surface formed when 10.2 F atoms per nm² are added to clean Si(100) with p(2×2) dimer buckling, recoil ejection of SiF2 from the surface, center-of-mass impulse on SiF2 along the outward normal, with its Si atom 1.49 Å below the highest atom and 2 Si-Si bonds to the substrate, cell area 1.18 nm², T = 0 K / r2SCAN (remark: Bader's method divides the host's own bonds unreliably) / Bader charge on the kicked Si atom before the kick 1.54 e / average QTAIM charge of the Si atoms directly bonded to it before the impulse 0.00 e